With r²SCAN+rVV10, we obtain for an isolated slab with 8 metal-atom layers built from bulk ferroelectric Pca21 HfO2 in the (101) orientation (unpassivated film, in-plane lattice biaxially strained by +3%, c is the polar axis) (remark: not checked against measurements; includes the effect of the field from its faces' net charge; it may have no barrier to the lower form; only metastable) an excess stress per surface in the direction of the 5.17 Å cell edge (positive values tensile) of -6.15 N/m, a surface excess stress per side of the slab, at right angles to the 5.17 Å cell axis (negative if compressive) of -2.77 N/m and an absolute off-diagonal in-plane component of the excess stress tensor per face, with one axis along the 5.17 Å cell edge of 0.31 N/m.